First-principles data

Q: What does r2SCAN+rVV10 give for MgZnO2 in P3m1?
A: The net spin moment is 0.00 μB/atom.

Task: estimate the r2SCAN meta-GGA result for a (111)-oriented surface of tetragonal Al2 Zn1 Zr1 in P4/mmm, No. 123.
Answer: specific surface energy 1.70 J/m2